Computed values

* cubic HfV2O7 (Pa-3, cubic), +2.4% equibiaxial strain in (111), other strain components zero: HSE06 calculated E_g (direct) 3.962 eV
* stishovite (SiO2) (P4_2/mnm, tetragonal): PBEsol a 4.195 Å, c-axis lattice parameter 2.678 Å, density 4.234 g/cm3, ⟨d_NN⟩ 1.766 Å; vs experiment: a = 4.18, c = 2.67 Å (stishovite, 298 K), density = 4.29 g/cm³ (stishovite, from X-ray cell)
* InV2CoH6 (Amm2): PBE N(E) within ~0.2 eV of E_F 0.447 states/eV per atom
* NaCdO2 (R-3m, rhombohedral): PBEsol E_form -1.0 eV atom⁻¹
* Pb2ZrSnO6 (P4/mmm), at 16 GPa: PET-OMAD-S (machine-learned potential) mean atomic volume 13 Å^3/atom
* TiMoCSi (R3m, rhombohedral): r2SCAN a 3.074 Å, c-axis lattice parameter 19.14 Å, density 5.850 g/cm3, ⟨d_NN⟩ 2.245 Å, minimum first-shell distance around Ti 2.098 Å, longest Ti–neighbour distance in the first coordination sphere 2.098 Å
* In2O (Pn-3m): PBE E_form -0.3 eV atom⁻¹
* NbSSe (P-6m2, hexagonal): PBE+D3(BJ) mean atomic volume 20 Å^3/atom